DFT results

1. NiSi2 [Fm-3m], +3% uniaxial strain along [110], other dimensions held: optB88-vdW N(E) within ~0.2 eV of E$_{F}$ 0.322 states/eV per atom, mean carrier speed at the Fermi energy 6.946 10⁵ m/s, strain energy per atom 6.612 meV atom⁻¹, stress along the uniaxial loading direction (positive for tension) 5.199 GPa
2. Mo$_{6}$GeSi [Pm$\bar{3}$]: DFT (r2SCAN) N(E) within ~0.2 eV of E$_{F}$ 0.473 states/eV per atom